{"formula": "tetragonal SrPtAl2Si(100)", "sg": "I4mm, no. 107", "case": "12.6 Å film", "xc": "SCAN+rVV10", "workfunction [eV]": 3.96}